Computed values

(101)-oriented alpha-cristobalite SiO2 with 4.9 Q3 Si-OH surface sites per nm², band of the bend of OH bonded to Si (mixed with the symmetric Si-O stretch of OH bonded to Si; the 3rd highest in wavenumber of 3 such; one mode per cell) at the reacting site after the step Si-O-H* + HfCl4 → Si-O-HfCl3* + HCl (earlier: SiCl4 binds at O-H and loses Cl as HCl, then H2O replaces the grafted group's Cl with OH, releasing HCl (three times)), 1.6 nm² cell by PBEsol (remark: such values missed their lab check in r2SCAN+rVV10; the product may have lower forms) => vibrational frequency in the harmonic approximation 782 1/cm